DFT results

## TiN(001)/m-HfO2(010)/TiN(001) stack, Hf atom (bonded to 7 O at 2.06 to 2.35 Å and 1 N at 2.68 Å; 2.7 Å into the monoclinic HfO2(010) from the electrode's outer plane) in a stack
LAK ΔSCF on r²SCAN geometries results
remark: atoms' shifts narrowly missed their lab check; one small model of the interface; the stack has a lower, rebuilt form; a final state screened by an electron from the metal, up to 1 eV under the poorly screened one; the oxide's binding energies are probably too high
EB^F(Hf 4f, solid) − EB^V(Hf 4f, HfF4 gas): -7.60 eV

## adsorbed Si2H6 on bare Ir(111), coverage 0.98 per nm², reacted: split into Si2H2 (on Ir) and 4 × H (on Ir), 4 Si-H bonds opened
rev-vdW-DF2 results
remark: the same calculation in r2SCAN+rVV10 missed its lab check
adsorption energy with surface reaction, referenced to the gas-phase molecule (exothermic negative): -5.35 eV